crystal; symmetry; case; functional; energy of cleavage [J m⁻²]
Li2HfCl6 (lithium hafnium chloride); R-3; 2D sheet, 1 monolayer; HSE06+D3; 0.1
InAlS3; Cmc21; sheet, 2 layers; PET-OMat-S+D3(BJ) (machine-learned potential); 0.3
KSnFI2; P2_1/m; 2D sheet, 2-layer-thick film; HSE06+D3; 0.2
CrSeBr; P3m1; sheet, 2 layers; LDA; 0.2